DFT results

The etch step (*O)SiF3 + CF3(g) → *OCF3 + SiF3(g) (CF3• breaking the last Si-O back bond, from the O side; once the site has reacted with 1 HF) on amorphous SiO2 with 4.1 F per nm² (at a site where one Si atom starts bonded to F at 1.56, F at 1.56, F at 1.57, O at 1.60 Å, 1.45 nm² cell) was studied in rev-vdW-DF2//r2SCAN+rVV10 (remark: not checked against measurements; one patch of a glass that a learned potential made; one site of one small amorphous model; the surface is metastable, as it has a lower form), where its adsorption energy before reaction (negative if bound) equals -0.10 eV, its reaction energy (from the separated reactants to the separated products) equals 1.28 eV and its reaction energy (from the separated reactants to the adsorbed products, before desorption) equals 1.53 eV.
A Mo interstitial defect in rhombohedral barium titanate (with the pure elements as reservoirs) was studied in rev-vdW-DF2 with HSE06 band edges (remark: a lower state may be missing; an unsure finite-size correction; the guest may have taken a host atom's site; not checked against measurements), where its formation energy with Fermi level in mid gap equals 2.71 eV and its most stable charge with Fermi level in mid gap equals 6 e.
Within HSE06 ΔSCF, an N atom (bonded to 3 Si at 1.66 to 1.93 Å; 3.6 Å from the defect's centre; 4.0 Å into the amorphous Si3N4 from the other interface) at a Si dangling bond (backed by three N) with Sb in place of the Si (charge -2; 6.5 Å into the amorphous Si3N4 from the interface) in a stack of SiO2/Si3N4 (remark: atoms' shifts narrowly missed their lab check; one small model of the interface; the defect has rebonded away from its first site) is found to have a core-level N 1s binding-energy shift (relative to the mean line inside the amorphous Si3N4 without the defect) of -2.42 eV.
Si on As's site next to Si on Ga's site in zinc-blende GaAs in F-43m (charge 0, atom: As with 1 Si at 2.40 Å and 3 Ga at 2.48 to 2.49 Å, 2.4 Å from the defect) was studied in PBEsol ΔSCF on r2SCAN geometries (remark: such values missed their lab check; one k-point can split like atoms by about 0.3 eV), where its core-level As 3d binding-energy shift (relative to the perfect crystal) equals 0.27 eV.
Within DFT (PBEsol), the band of the antisymmetric P-H stretch of PH2 bonded to Ge (one mode per cell) at the reacting site after the step PH3(g) → PH2* + H* (at the two atoms of one dimer (bare Ge and bare Ge)) on clean, 2×1-reconstructed (001) face of germanium (2.6 nm² cell) (remark: not checked against measurements; the product may have lower forms; rough, from few k-points) is found to have an infrared intensity (per cell, summed over both in-plane directions) of 4.0 km/mol.
an interstitial Sr atom in porous organosilicate glass (SiCOH) with two methyls per three Si atoms (Fermi level at mid-gap) was studied in r2SCAN+rVV10 on r2SCAN geometries (remark: not checked against measurements; the glass is a bond-switching model), where its most stable charge state equals 2 e.
aluminum grain-boundary diffusion along the CSL Σ5 (210)[001] symmetric tilt boundary in face-centred cubic iridium was studied in DFT (r2SCAN) (remark: this method missed its lab check), where its migration barrier of the pair of substitutional Al and a vacancy on Ir sites (along [001]) equals 1.44 eV, its migration barrier of the pair of substitutional Al and a vacancy on Ir sites (along [1-20]) equals 1.90 eV, its migration barrier of the Al interstitial or interstitialcy (along [001]) equals 1.53 eV and its migration barrier of the Al interstitial or interstitialcy (along [1-20]) equals 2.21 eV.
Zr-site Cu in baddeleyite (zirconia) (net spin 3 μB at charge +2 and 2 μB at charge +1) was studied in hybrid DFT (HSE06) (remark: the same atoms are lower as another defect; the spin is unsure; the host also self-traps holes; such energies were too low in their lab check), where its vertical photoionization energy (hole release from charge +2) equals 1.56 eV.
Within hybrid DFT (HSE06), a defect pair of Ga-site Li and Ga-site Ti in monoclinic gallium oxide (in its lowest form at each charge) (remark: the supercell may bias an open shell's anisotropy; not checked against measurements) is found to have a slope of the formation energy with tensile biaxial strain in the (001) plane (charge 0) of -68 meV/% and a slope of the formation energy with tensile strain under uniaxial stress along [100] (charge 0) of -45 meV/%.
Within rev-vdW-DF2, the reaction Rh(hfac)(CO)2* + O* → Rh(hfac)(CO)* + CO2* on Rh(211) precovered with 5.6 O per nm² (1.78 nm² cell, hfac: hexafluoroacetylacetonate) (remark: the barrier may be too high, as the path starts above the reactants' lowest state; the barrier may be too low, as DFT didn't follow the whole path) is found to have a Rh-C distance in the transition state (breaking bond) of 2.00 Å, a C-O distance in the transition state (forming bond) of 1.66 Å, a magnitude of the transition state's imaginary frequency (rigid slab) of 343 cm-1, a net Bader charge on the adsorbate in the transition state of -1.09 e and a zero-point correction to the forward barrier of -0.07 eV.
A defect pair of antisite Si on the C sublattice and a F interstitial defect in 4H-silicon carbide (in its lowest form at each charge) was studied in hybrid DFT (HSE06) (remark: not checked against measurements), where its change in formation energy at a hydrostatic volume change of -1.5% (charge -1, Fermi level at the valence band top) equals 521 meV, its change in formation energy at a hydrostatic volume change of +1.5% (charge -1, Fermi level at the valence band top) equals -509 meV, its change in formation energy at -2% biaxial strain in the (001) plane (charge -1, Fermi level at the valence band top) equals 1130 meV, its change in formation energy at +2% biaxial strain in the (001) plane (charge -1, Fermi level at the valence band top) equals -1264 meV, its change in formation energy at -1% strain under uniaxial stress along [100] in the most favourable orientation (charge -1, Fermi level at the valence band top) equals 154 meV and its change in formation energy at +1% strain under uniaxial stress along [100] in the most favourable orientation (charge -1, Fermi level at the valence band top) equals -277 meV.
Within r2SCAN+rVV10, one Xe atom on free-standing monolayer h-BN with a 16-atom hole (four rings, fused as in pyrene) whose 10 rim atoms each carry one H (the relaxed defect's two sides differ, and one is called the upper, at the transition state for passing through) (remark: within the noise) is found to have a harmonic wavenumber of the guest with the sheet held still (highest mode) of 62 cm-1, a harmonic wavenumber of the guest with the sheet held still (2nd highest mode) of 46 cm-1 and a real wavenumber along the path with the sheet held still of 26 cm-1.
SiH2I/C54-TiSi2(111) (Si termination, I precoverage 5.9 nm⁻²) (1.36 nm² cell) was studied in rev-vdW-DF2 (remark: the layer has a lower arrangement that the search missed), where its shortest bond from adsorbate Si to surface Si equals 2.40 Å, its longest Si-H bond length within the adsorbate equals 1.50 Å and its Si-I bond length within the adsorbate equals 2.48 Å.
Within HSE06 on r2SCAN geometries, an O atom (bonded to 1 Ga and 3 Zn; 2.82 Å from the defect) at an O vacancy (charge 0; the missing O was bonded to 2 Ga and 1 Zn; nearest metals Ga at 1.5 Å, Ga at 1.5 Å, Zn at 2.1 Å, Zn at 3.0 Å and Zn at 3.4 Å) in amorphous oxide of Ga and Zn in the atomic ratio 1:5 (remark: such values missed their lab check; a learned potential made the glass) is found to have a quadrupole coupling C_Q of ¹⁷O of -3.30 MHz.
the aqueous cleavage of the Si-O bond of Si(OH)3-OAs(OH)2 (a cluster model of arsenic-doped oxide) by HF with H3PO4 (3 further explicit waters, etchant at 1 mol/L, its parts already together, associative path) was studied in r2SCAN-D4/SMD//B3LYP-D4 (remark: this method missed its lab check), where its Gibbs energy barrier at 25 °C (largest rise from the reactants or any minimum reached first) equals 39.6 kJ/mol and its log10 of the Eyring rate per bond in s⁻¹ (25 °C, 1 mol/L of preassociated etchant) equals 5.9.
OH⁻-induced Si–Si cleavage of Si(SiH3)F2-SiH3 in water (cluster model for Si) (2 further explicit waters, etchant at 1 mol/L, an alternative to the lowest path found, associative path) was studied in LC-ωPBE-D3(BJ)/SMD//B3LYP-D4 (remark: this method missed its lab check; rough, as a constrained structure stands in for a saddle), where its Gibbs energy barrier at 25 °C (largest rise from the reactants or any minimum reached first) equals 56.9 kJ/mol.